Calculated properties

amorphous InGaZnO4 with 6.9 OH groups/nm², Ga atom (in Cl2Ga; bonded to 2 Cl, and to 2 O of the surface) of reacted GaCl3 (split into Cl2Ga (on O) and Cl (on Zn)), at a coverage of 0.86/nm² by r²SCAN on r²SCAN+rVV10 geometries (remark: one small patch, and a learned potential made the glass; the surface is metastable, as it has a lower form; other products may be lower) => Bader charge on Ga in the ground state 1.75 e, QTAIM charge of Ga in the presence of the core hole, including the hole's charge 2.09 e, change in adsorbate Bader electron population from the ground state to the core-hole state (overestimates electron transfer) 0.29
Si–C bond cleavage by aqueous OH⁻ in the low-k organosilicate cluster model Si(OH)F2-CH3, plus 3 explicit H2O, etchant conc. 1 M, proceeding associatively by ωB97M-V/C-PCM//B3LYP-D4 (remark: this method missed its lab check) => Gibbs energy of activation at 25 °C taken as the largest increase from the reactants or any preceding minimum 147.6 kJ mol⁻¹, log10 of the pseudo-first-order Eyring rate constant per bond in s⁻¹ at 25 °C and 1 mol/L etchant -13.1
α-aluminium oxide, tungsten-for-aluminum substitution, minimum-energy configuration at every charge state by DD-r²SCAN (remark: the supercell may bias an open shell's anisotropy; not checked against measurements) => biaxial strain coefficient of the formation energy ((001) plane, tensile strain positive) in charge state +1, Fermi energy at the valence-band maximum -156 meV/%, strain derivative of the defect formation energy for uniaxial stress along [100] (tensile strain positive), charge state +1, EF at the VBM, minimum over defect orientations -66 meV/%, max ∂E_form/∂ε for [100] uniaxial stress, tension positive, maximum taken over orientations, charge state q = +1, εF = VBM -49 meV/%
dimerized (100) face of Si0.5Ge0.5 (2×1 reconstruction, every dimer atom singly Cl-terminated), reaction Cl* + B2H6 → H* + B2H5Cl, supercell area 1.22 nm², p_gas = 10 Pa by transition-state theory on optB88-vdW//r²SCAN+rVV10 (remark: r2SCAN+rVV10 missed its lab check on sticking probabilities; a lower path may exist; one random arrangement of the alloy) => log10 of the net turnover frequency in s⁻¹ at 150 °C, neglecting competing reactions -16.2, log10 of the net turnover frequency in s⁻¹ at 250 °C, neglecting competing reactions -12.8, log10 of the net turnover frequency in s⁻¹ at 350 °C, neglecting competing reactions -10.5, log10 of the net turnover frequency in s⁻¹ at 450 °C, neglecting competing reactions -8.8
Ga,F-codoped polar orthorhombic Hf0.5Zr0.5O2 (Pca2₁) with Ga on 6.25% of cation sites and F on 3.12% of anion sites, stress-free, one Hf15Zr15Ga2O62F2 SQS, monodomain, 1 = long axis, 3 = polarization direction with fluorite as the nonpolar reference by r²SCAN+rVV10 (remark: not checked against measurements) => piezoelectric coefficient d33 -2.1 pm/V, piezoelectric coefficient d31 -4.8 pm/V, piezoelectric coefficient d32 -2.2 pm/V, piezoelectric coefficient d15 -5.8 pm/V, piezoelectric coefficient d24 8.8 pm/V, piezoelectric strain coefficient d33,f of a laterally clamped film, along c -4.03 pm/V
splitting of adsorbed SiHF3 into adsorbed SiHF2 and one fluorine adatom on the silicon-terminated (10-11) plane of hexagonal MoSi2 by harmonic transition-state theory on RPBE//rev-vdW-DF2 (remark: the surface itself rearranges; a pose with a barely broken bond is lower) => log10 kb (s⁻¹ per site, unit coverages) at 300 °C 5.5
wurtzite aluminium nitride, aluminum-on-nitrogen antisite, q = +1, S = 3/2, approximately C_3v symmetry by r²SCAN on HSE06 geometries => total spin population on the Al atoms 2.14 electrons, total spin population on the N atoms 0.86 electrons
GaAl7N8 in Cm, As on N's site, an ordered alloy, on the 2a site with 3 Al + 1 Ga neighbours at a mean 1.91 Å by DD-RSH-CAM => As–N nearest-neighbour bond length for charge +6 1.86 Å, off-center distance of the As dopant, charge state +6 1.51 Å, As–Al nearest-neighbour bond length for charge +1 2.26 Å, off-center distance of the As dopant, charge state +1 0.02 Å, As–Al nearest-neighbour bond length for charge 0 2.24 Å, off-center distance of the As dopant, charge state 0 0.05 Å
short-circuited Rh(111)/Hf0.5Zr0.5O2(111)/Rh(111) capacitor with the film in the ferroelectric Pca2_1 phase, 6 cation planes thick, ordered alloy, fcc Rh strained to fit the film, abrupt single-domain model, polarization counted from cubic fluorite, polarized from bottom to top, with one O vacancy in the outermost layer at the bottom interface, one per 45 Å², neutral cell, planes counted from the interface that the polarization points away from by r²SCAN+rVV10 (remark: not checked against measurements) => out-of-plane polar cation–anion displacement in cation layer 1 0.12 Å, out-of-plane polar cation–anion displacement in cation layer 2 0.17 Å, out-of-plane polar cation–anion displacement in cation layer 3 0.18 Å, out-of-plane polar cation–anion displacement in cation layer 4 0.18 Å, out-of-plane polar cation–anion displacement in cation layer 5 0.18 Å, out-of-plane polar cation–anion displacement in cation layer 6 0.24 Å
decomposition of surface-bound SiCH3 to surface-bound CH3 and Si on Mo(110) with 12.5 coadsorbed C atoms per nm², surface cell area 1.12 nm² by harmonic transition-state theory on optB88-vdW//rev-vdW-DF2 (remark: the same calculation in rev-vdW-DF2 missed its lab check on clean surfaces' barriers; the surface itself rearranges; the layer rearranges into a lower form than its reference; an adsorbed state may be short-lived; the layer has a lower arrangement that the search missed; the barrier may be too high, as the path starts above the reactants' lowest state; counts from the reactant's rearranged layer; the top may be too high, as its layer is in a higher form than the reactant's; may include a further rebuilding of the surface; the barrier may be too low, as DFT didn't follow the whole path) => log10 kb (s⁻¹ per site, unit coverages) at 300 °C -7.9
Ru(0001)-p(2×2)-O (θ = 1/4, hcp sites), surface Ru atom (bonded to H, O and 9 Ru; 1.1 Å below the adsorbate-free surface's top heavy atom; one of 2 alike) beside reacted B2H6 (split into B2H5 (on Ru) and H (on Ru)), at a coverage of 0.99/nm² by r²SCAN+rVV10 (remark: other products may be lower) => Ru–H bond length 1.89 Å, Ru–O bond length 2.00 Å, minimum Ru–Ru bond length 2.55 Å, largest bonded Ru–Ru distance 2.84 Å
BCl3 on clean β-Mo2N(001), coverage 0.69 per nm², reacted: split into B (on Mo) and 3 × Cl (on Mo), 3 B-Cl bonds opened by vdW-DF2 (remark: the same calculation in r2SCAN+rVV10 missed its lab check; the surface is metastable, as it has a lower form; other products may be lower) => ΔE_ads, reactive, from the gas phase (exothermic < 0) -4.50 eV
aqueous reaction in which H2O2 oxidizes the germanium cluster model GeH(GeH3)2-H at its Ge–H bond, 3 additional explicit water molecules, 1 M etchant, single-step oxidation by DLPNO-CCSD(T)/CBS//B3LYP-D4 plus ωB97M-V/SMD solvation (remark: this method missed its lab check; the change with temperature is unreliable; B3LYP-D4 and ωB97M-V disagree, so the saddle may be misplaced; ωB97M-V's barriers for Ge and SiGe are far above those from measured etch rates) => log10 of the pseudo-first-order Eyring rate constant per bond in s⁻¹ at 80 °C and 1 mol/L etchant -8.1
disilicon dinitride oxide (Si2N2O) in No. 36, copper-for-silicon substitution, charge +1, spin 2, about C1 symmetry, nucleus: Cu with 1 O at 1.78 Å and 3 N at 1.85 to 1.97 Å, part of the defect and with the most spin by PBEsol on HSE06 geometries (remark: transition-metal guests' couplings missed their lab check; much of the isotropic part may be the PAW potential's error; the orbital term is left out, and may be large) => Fermi contact contribution to the ⁶³Cu hyperfine coupling -96.5 MHz
the gas-phase dissociative ionization e⁻ + SiMeCl → SiCl + CH3⁺ + 2 e⁻ by B2GP-PLYP-D3(BJ)//ωB97X-D3(BJ) (remark: not checked against measurements) => thermochemical threshold at 0 K 12.81 eV
amorphous SiO2 with a surface F coverage of 4.1 nm⁻², etch step (*O)SiF3 + HCl(g) → *OH + SiClF3(g) (HCl breaking the last Si-O back bond; once the site has reacted with 1 HF), surface Si with pre-reaction bonds to F of 1.56, 1.57 and 1.57 Å and to O of 1.61 Å, of which the 1.61 Å one breaks, lateral cell area 1.45 nm² by r²SCAN+rVV10 (remark: one patch of a glass that a learned potential made; one site of one small amorphous model; the surface is metastable, as it has a lower form) => ZPE(TS) − ZPE(adsorbed reactant) -0.01 eV, vibrational zero-point correction to the saddle-point energy relative to the infinitely separated reactants 0.02 eV, zero-point vibrational energy (ZPVE) correction to the pre-reaction adsorption energy 0.03 eV, ΔE_ZPE (separated reactants → separated products) 0.10 eV
elemental tantalum (Ta) in No. 229 by r²SCAN (remark: not checked against measurements) => area-normalized bulk ballistic conductance G_bal/A along [011] at room temperature 1.70 ×10¹⁵ S/m²
amorphous In-Ga-Zn oxide (In:Ga:Zn = 1:4:1), O atom (bonded to 1 In and 2 Ga at 1.83 to 2.14 Å) (the 3rd highest in coupling of 3 such), defect-free, quenched sample 2 by r²SCAN (remark: such values missed their lab check; a learned potential made the glass) => ¹⁷O C_Q 5.06 MHz, electric field gradient asymmetry parameter 0.55
amorphous HfO2 with 6.7 OH per nm², methoxo(methyl)bis(methylcyclopentadienyl)hafnium adsorbed on a full inhibitor layer of butanethiol (bound by BuSH + OH* → C4H9S* + H2O; 3.3 per nm²), less one molecule per cell,, 1.19 nm² cell, gas at 10 Pa by transition-state theory on ωB97M-V//r²SCAN+rVV10 (remark: not checked against measurements; one patch of a glass that a learned potential made; with estimated vibrations) => lg θeq for molecular adsorption at 250 °C, with no reactions considered -5.4
wurtzite zinc monoxide, arsenic-for-oxygen substitution, charge state -1, free-carrier scattering neglected, defect concentration 1 × 10²⁰ cm⁻³, T = 300 K, RTA by PBEsol (partly with r²SCAN force constants) + T-matrix and Boltzmann transport (remark: the same calculation in r2SCAN missed its lab check on dopants that give free carriers; the defect's scattering is probably a little low) => ν at 50% cumulative κL 2.2 THz, phonon mean free path at 50% cumulative thermal conductivity 53 nm
CH3NH2(ads) → CH2NH2(ads) + H(ads) on Si-terminated PtSi(011) (axes b < a < c) by rev-vdW-DF2 (remark: this method missed its lab check; the barrier may be too low, as DFT didn't follow the whole path; a much lower path may exist) => energy barrier for the surface reaction from the adsorbed initial state 1.54 eV, ETS − E(gas-phase reactant) 0.04 eV
tantalum disilicide (TaSi2) in No. 180, single Si self-diffusion hop by the vacancy mechanism, jump vector (0.32, -0.37, 0) in fractional coordinates, jump length 2.83 Å by r²SCAN (remark: not checked against measurements) => migration barrier 0.50 eV
dimerized Ge(100)-(2×1) slab with one Ge–OH and one Ge–H bond per dimer (all Ge–OH on the same side of the row), band of the antisymmetric N-C stretch of CH3 bonded to N (mixed with the skeletal bend at Hf bonded to three N and O; 3 modes per cell) at the reacting site after the step O-H* + Hf(NMe2)4 → O-Hf(NMe2)3* + HNMe2, cell area 1.3 nm² by r²SCAN+rVV10 (remark: the product may have lower forms) => average length of the bonds undergoing the stretching vibration 1.450 Å, Cartesian force constant of the bonded pair projected onto the bond axis 20.4 eV/Å², fraction of the band's vibrational character from the assigned motion 55 %
the gas-phase reaction Zr(iPr)(OMe)3 → ZrH(OMe)3 + propene by transition-state theory on r²SCAN-D4//PBE0-D3(BJ) (remark: not checked against measurements) => log10 of the HPL rate constant k∞ in s⁻¹ at 200 °C -1.4, log10 of the HPL rate constant k∞ in s⁻¹ at 300 °C 1.1, log10 of the HPL rate constant k∞ in s⁻¹ at 400 °C 2.8